First-principles data

formula & symmetry & theory & density of states at the Fermi energy [per eV per atom] \\
\hline
Fe2Ir3Zn & #123 & r²SCAN & 0.34 \\